DFT results

| Crystal | Space group | Case | Functional | Result |
|---|---|---|---|---|
| Nb7Mo | P4/mmm | -0.75% biaxial strain parallel to (110) | PET-MAD-S 1.6 (machine-learned potential) | strain energy E_s 0.861 meV atom⁻¹; ⟨σ_∥⟩ (tension positive) -0.909 GPa |
| Ti2Co3Al | P4/mmm | -1.5% biaxial strain parallel to (001) | MACE-MPA-0 (machine-learned potential) | strain energy E_s 3.808 meV atom⁻¹; ⟨σ_∥⟩ (tension positive) -3.026 GPa |
| Pt5Pd2Zn | I4/mmm | under biaxial strain of +2.4% in the (100) plane, other dimensions fixed | PET-OMAD-S (machine-learned potential) | strain energy E_s 23.63 meV atom⁻¹; ⟨σ_∥⟩ (tension positive) 10.13 GPa |
| SnIBr2 | C2/m | under biaxial strain of -3% in the (001) plane, other dimensions fixed | rev-vdW-DF2 | strain energy E_s 6.178 meV atom⁻¹; ⟨σ_∥⟩ (tension positive) -0.814 GPa |
| BaSr3Pt4Te4 | C2/m | +1% [010] uniaxial strain | DFT (r2SCAN) | strain energy E_s 0.652 meV atom⁻¹; tension-positive uniaxial stress 0.832 GPa |
| CsLaSn2O6 | P4/mmm | -0.5% uniaxial strain along [001] | SevenNet-0 (machine-learned potential) | strain energy E_s 0.233 meV atom⁻¹; tension-positive uniaxial stress -1.044 GPa |
| BeCdZnSe3 | Imm2 | uniaxial strain ∥ [010]: -3.6%, transverse dimensions constant | MACE-MPA-0 (machine-learned potential) | strain energy E_s 9.767 meV atom⁻¹; tension-positive uniaxial stress -3.783 GPa |
| lutetium fluoride | Pm-3m | uniaxial strain ∥ [001]: +2.4%, transverse dimensions constant | r2SCAN+D4 | strain energy E_s 6.488 meV atom⁻¹; tension-positive uniaxial stress 5.007 GPa |
| Ga3AlBSb5 | R3m | +2% biaxial strain parallel to (0001) | PET-OMat-S (machine-learned potential) | strain energy E_s 7.086 meV atom⁻¹; ⟨σ_∥⟩ (tension positive) 2.003 GPa |
| ScTi2Cr3 | P4/mmm | +3.6% biaxial strain parallel to (001) | SevenNet-l3i5 (machine-learned potential) | strain energy E_s 19.87 meV atom⁻¹; ⟨σ_∥⟩ (tension positive) 5.569 GPa |
| ordered In0.75Ga0.25Se | R3m | -1% biaxial strain parallel to (0001) | r2SCAN+D3(BJ) | strain energy E_s 1.701 meV atom⁻¹; ⟨σ_∥⟩ (tension positive) -0.946 GPa |
| Ti4AlN3 | P63/mmc | +5.4% shear strain between [1-100] and [11-20] | HISS | strain energy E_s 17.02 meV atom⁻¹; shear stress σ_s 8.881 GPa |